Computed values

## aqueous-phase reaction between HF and SiF₂(OH)(GeH₃) forming SiF₃(OH) and GeH₄, undissociated species, c = 1 mol/L, pure H2O as implicit solvent only
LC-ωPBE-D3(BJ)/SMD//B3LYP-D4 results
remark: checked against only a few measurements; the continuum hydrates HF too weakly
free-energy change ΔG from reactants to products at 25 °C: -117.6 kJ mol⁻¹

## aqueous-phase reaction between H₂O and SiF(OH)₂(GeH₃) forming SiF(OH)₃ and GeH₄, undissociated species, c = 1 mol/L, pure H2O as implicit solvent only
PBE0-D3(BJ)/SMD//B3LYP-D4 results
remark: checked against only a few measurements
free-energy change ΔG from reactants to products at 25 °C: -95.3 kJ mol⁻¹

## the aqueous reaction H3PO4 + Hf(OH)3(NHHfF3) → P(O)(OH)2(OHfF3) + Hf(OH)3(NH2), undissociated molecules at 1 mol/L in pure water, no explicit solvent
r2SCAN-D4/SMD//B3LYP-D4 results
remark: checked against only a few measurements
free-energy change ΔG from reactants to products at 25 °C: -63.0 kJ mol⁻¹

## aqueous-phase reaction between S(O)₂(OH)(OOH) and GeH(GeH₃)₃ forming H₂SO₄ and Ge(OH)(GeH₃)₃, undissociated species, c = 1 mol/L, pure H2O as implicit solvent only
ωB97M-V/SMD//B3LYP-D4 results
remark: checked against only a few measurements
free-energy change ΔG from reactants to products at 25 °C: -370.5 kJ mol⁻¹
ΔE_rxn (electronic): -375.1 kJ mol⁻¹

## aqueous reaction between Si(OH)(NH₂)₂(N(SiH₃)₂) and H₂O₂ yielding Si(OH)(NH₂)₂(OOH) plus SiH₃(NHSiH₃), undissociated species, c = 1 mol/L, pure H2O as implicit solvent only
ωB97M-V/SMD//B3LYP-D4 results
remark: checked against only a few measurements
free-energy change ΔG from reactants to products at 25 °C: -21.4 kJ mol⁻¹
ΔE_rxn (electronic): -10.5 kJ mol⁻¹

## H₃PO₄ + Si(OH)₃(OSiF(OH)₂) → Si(OH)₃(OP(O)(OH)₂) + SiF(OH)₃ (aqueous phase), undissociated species, c = 1 mol/L, pure H2O as implicit solvent only
LC-ωPBE-D3(BJ)/SMD//B3LYP-D4 results
remark: checked against only a few measurements
free-energy change ΔG from reactants to products at 25 °C: 9.2 kJ mol⁻¹

## aqueous reaction H15FSi10 (SMILES F[SiH]1[SiH]2[SiH2][SiH]3[SiH2][SiH]([SiH2]2)[SiH2][SiH]1[SiH2]3) + S(O)2(OH)(OOH) → H15FOSi10 (SMILES F[SiH]1O[SiH]2[SiH2][SiH]3[SiH2][SiH]([SiH2]2)[SiH2][SiH]1[SiH2]3) + H2SO4, undissociated species, c = 1 mol/L, pure H2O as implicit solvent only
LC-ωPBE-D3(BJ)/SMD//B3LYP-D4 results
remark: checked against only a few measurements
free-energy change ΔG from reactants to products at 25 °C: -514.5 kJ mol⁻¹

## aqueous reaction C2H8O2Si2 (SMILES C[Si]1(C)O[SiH2]O1) + HF → SiF(CH3)2(OSiH2OH), undissociated species, c = 1 mol/L, pure H2O as implicit solvent only
ωB97M-V/SMD//B3LYP-D4 results
remark: checked against only a few measurements; the continuum hydrates HF too weakly
free-energy change ΔG from reactants to products at 25 °C: -118.5 kJ mol⁻¹
ΔE_rxn (electronic): -152.6 kJ mol⁻¹

## aqueous-phase reaction between HCl and Sn(OH)(OSnOH) forming SnCl(OH) and Sn(OH)₂, undissociated species, c = 1 mol/L, pure H2O as implicit solvent only
PBE0-D3(BJ)/SMD//B3LYP-D4 results
remark: checked against only a few measurements
free-energy change ΔG from reactants to products at 25 °C: -82.9 kJ mol⁻¹

## the aqueous reaction H2O + H16Ge10O2 (SMILES [OH][Ge]1([OH])[GeH]2[GeH2][GeH]3[GeH2][GeH]([GeH2]2)[GeH2][GeH]1[GeH2]3) → H18Ge10O3 (SMILES [OH][Ge]([OH])([OH])[GeH]1[GeH2][GeH]2[GeH2][GeH2][GeH2][GeH]([GeH2]2)[GeH2]1), undissociated molecules at 1 mol/L in pure water, no explicit solvent
ωB97M-V/C-PCM//B3LYP-D4 results
remark: checked against only a few measurements
free-energy change ΔG from reactants to products at 25 °C: 23.8 kJ mol⁻¹

## HCl + Al(OH)₂(NHAlCl₂(H₂O))(H₂O) → Al(OH)₂(NH₂)(H₂O) + AlCl₃(H₂O) in aqueous solution, undissociated species, c = 1 mol/L, pure H2O as implicit solvent only
ωB97M-V/SMD//B3LYP-D4 results
remark: checked against only a few measurements
free-energy change ΔG from reactants to products at 25 °C: -53.7 kJ mol⁻¹
ΔE_rxn (electronic): -46.2 kJ mol⁻¹

## the aqueous reaction CH3C(O)OOH + GeF2(OH)(GeH3) → CH3COOH + GeF2(OH)(OGeH3), undissociated molecules at 1 mol/L in pure water, no explicit solvent
r2SCAN-D4/SMD//B3LYP-D4 results
remark: checked against only a few measurements
free-energy change ΔG from reactants to products at 25 °C: -329.5 kJ mol⁻¹

## aqueous-phase reaction between HOCl and Ge(OH)(SiH₃)₃ forming HCl and Ge(OH)(SiH₃)₂(OSiH₃), undissociated species, c = 1 mol/L, pure H2O as implicit solvent only
DLPNO-CCSD(T)/CBS//B3LYP-D4 plus ωB97M-V/SMD solvation results
remark: checked against only a few measurements
free-energy change ΔG from reactants to products at 25 °C: -356.3 kJ mol⁻¹

## aqueous-phase reaction between HOCl and SiH(SiH₃)(OSiH₃)₂ forming HCl and Si(OH)(SiH₃)(OSiH₃)₂, undissociated species, c = 1 mol/L, pure H2O as implicit solvent only
LC-ωPBE-D3(BJ)/SMD//B3LYP-D4 results
remark: checked against only a few measurements
free-energy change ΔG from reactants to products at 25 °C: -368.2 kJ mol⁻¹

## the aqueous reaction HOCl + SiH(OH)2(SiH3) → HCl + Si(OH)3(SiH3), undissociated molecules at 1 mol/L in pure water, no explicit solvent
DLPNO-CCSD(T)/CBS//B3LYP-D4 plus ωB97M-V/SMD solvation results
remark: checked against only a few measurements
free-energy change ΔG from reactants to products at 25 °C: -369.4 kJ mol⁻¹

## aqueous-phase reaction between Br₂ and Zn(OH)(TeH)(H₂O)₂ forming TeHBr and ZnBr(OH)(H₂O)₂, undissociated species, c = 1 mol/L, pure H2O as implicit solvent only
r2SCAN-D4/SMD//B3LYP-D4 results
remark: checked against only a few measurements
free-energy change ΔG from reactants to products at 25 °C: -167.7 kJ mol⁻¹

## aqueous-phase reaction between HOCl and SiH₂(OH)(GeH₃) forming HCl and SiH₂(OH)(OGeH₃), undissociated species, c = 1 mol/L, pure H2O as implicit solvent only
LC-ωPBE-D3(BJ)/SMD//B3LYP-D4 results
remark: checked against only a few measurements
free-energy change ΔG from reactants to products at 25 °C: -373.4 kJ mol⁻¹

## aqueous-phase reaction between H₂O₂ and Hf(OH)₃(NHHfF₃) forming HfF₃(OOH) and Hf(OH)₃(NH₂), undissociated species, c = 1 mol/L, pure H2O as implicit solvent only
r2SCAN-D4/SMD//B3LYP-D4 results
remark: checked against only a few measurements
free-energy change ΔG from reactants to products at 25 °C: -61.7 kJ mol⁻¹

## aqueous-phase reaction between H₂O and GeF(OH)(SiH₃)₂ forming GeF(OH)₂(SiH₃) and SiH₄, undissociated species, c = 1 mol/L, pure H2O as implicit solvent only
PBE0-D3(BJ)/SMD//B3LYP-D4 results
remark: checked against only a few measurements
free-energy change ΔG from reactants to products at 25 °C: -27.5 kJ mol⁻¹

## aqueous-phase reaction between HOCl and GeH₂(OH)(GeH₃) forming HCl and GeH₂(OH)(OGeH₃), undissociated species, c = 1 mol/L, pure H2O as implicit solvent only
LC-ωPBE-D3(BJ)/SMD//B3LYP-D4 results
remark: checked against only a few measurements
free-energy change ΔG from reactants to products at 25 °C: -288.3 kJ mol⁻¹

## the aqueous reaction H2O2 + SnF3(OSi(OH)3) → SnF3(OOH) + Si(OH)4, undissociated molecules at 1 mol/L in pure water, no explicit solvent
PBE0-D3(BJ)/SMD//B3LYP-D4 results
remark: checked against only a few measurements
free-energy change ΔG from reactants to products at 25 °C: 18.2 kJ mol⁻¹

## aqueous-phase reaction between H₂O₂ and GeF(OH)(GeH₃)₂ forming H₂O and GeF(OH)(GeH₃)(OGeH₃), undissociated species, c = 1 mol/L, pure H2O as implicit solvent only
ωB97M-V/SMD//B3LYP-D4 results
remark: checked against only a few measurements
free-energy change ΔG from reactants to products at 25 °C: -375.8 kJ mol⁻¹
ΔE_rxn (electronic): -391.2 kJ mol⁻¹

## the aqueous reaction S(O)2(OH)(OOH) + [SiH2(OH)(BH3)]⁻ → H2SO4 + [SiH2(OH)(OBH3)]⁻, undissociated molecules at 1 mol/L in pure water, no explicit solvent
r2SCAN-D4/SMD//B3LYP-D4 results
remark: checked against only a few measurements
free-energy change ΔG from reactants to products at 25 °C: -483.1 kJ mol⁻¹

## H₂O₂ + TiF₃(OSi(OH)₃) → TiF₃(OOH) + Si(OH)₄ (in water), undissociated species, c = 1 mol/L, pure H2O as implicit solvent only
ωB97M-V/C-PCM//B3LYP-D4 results
remark: checked against only a few measurements
free-energy change ΔG from reactants to products at 25 °C: 1.3 kJ mol⁻¹

## the aqueous reaction CH3C(O)OOH + SiF3(Ge(SiH3)3) → CH3COOH + SiF3(OGe(SiH3)3), undissociated molecules at 1 mol/L in pure water, no explicit solvent
PBE0-D3(BJ)/SMD//B3LYP-D4 results
remark: checked against only a few measurements
free-energy change ΔG from reactants to products at 25 °C: -424.2 kJ mol⁻¹

## the aqueous reaction HCl + Sc(OH)2(OScCl2(H2O))(H2O) → ScCl3(H2O) + Sc(OH)3(H2O), undissociated molecules at 1 mol/L in pure water, no explicit solvent
DLPNO-CCSD(T)/CBS//B3LYP-D4 plus ωB97M-V/SMD solvation results
remark: checked against only a few measurements
free-energy change ΔG from reactants to products at 25 °C: -7.3 kJ mol⁻¹

## aqueous-phase reaction between NH₂OH and GeH₂(OH)(SiH₃) forming GeH₂(OH)(ONH₂) and SiH₄, undissociated species, c = 1 mol/L, pure H2O as implicit solvent only
ωB97M-V/SMD//B3LYP-D4 results
remark: checked against only a few measurements
free-energy change ΔG from reactants to products at 25 °C: -27.3 kJ mol⁻¹
ΔE_rxn (electronic): -23.7 kJ mol⁻¹

## H₂O + Si(OH)₃(OSc(OH)₂(H₂O)) → Si(OH)₄ + Sc(OH)₃(H₂O) (in water), undissociated species, c = 1 mol/L, pure H2O as implicit solvent only
r2SCAN-D4/SMD//B3LYP-D4 results
remark: checked against only a few measurements
free-energy change ΔG from reactants to products at 25 °C: 18.1 kJ mol⁻¹

## aqueous-phase reaction between H₃PO₄ and SiH₂(OH)(GeH₃) forming H₂O and P(O)(OH)₂(OSiH₂GeH₃), undissociated species, c = 1 mol/L, pure H2O as implicit solvent only
r2SCAN-D4/SMD//B3LYP-D4 results
remark: checked against only a few measurements
free-energy change ΔG from reactants to products at 25 °C: 6.8 kJ mol⁻¹

## solution-phase reaction H₃PO₄ + Cd(OH)(TeH)(H₂O)₂ → P(O)(OH)₂(OCd(OH)(H₂O)₂) + TeH₂ (solvent: water), undissociated species, c = 1 mol/L, pure H2O as implicit solvent only
PBE0-D3(BJ)/SMD//B3LYP-D4 results
remark: checked against only a few measurements
free-energy change ΔG from reactants to products at 25 °C: 29.1 kJ mol⁻¹

## aqueous-phase process H₃PO₄ + SiF₂(OH)(CH₂SiH₃) → SiH₃(CH₃) + SiF₂(OH)(OP(O)(OH)₂), undissociated species, c = 1 mol/L, pure H2O as implicit solvent only
r2SCAN-D4/SMD//B3LYP-D4 results
remark: checked against only a few measurements
free-energy change ΔG from reactants to products at 25 °C: -71.5 kJ mol⁻¹

## aqueous reaction HOCl + H16O2Si10 (SMILES O[Si]1(O)[SiH]2[SiH2][SiH]3[SiH2][SiH]([SiH2]2)[SiH2][SiH]1[SiH2]3) → HCl + H16O3Si10 (SMILES O[Si]1(O)O[SiH]2[SiH2][SiH]3[SiH2][SiH]([SiH2]2)[SiH2][SiH]1[SiH2]3), undissociated species, c = 1 mol/L, pure H2O as implicit solvent only
r2SCAN-D4/SMD//B3LYP-D4 results
remark: checked against only a few measurements
free-energy change ΔG from reactants to products at 25 °C: -426.0 kJ mol⁻¹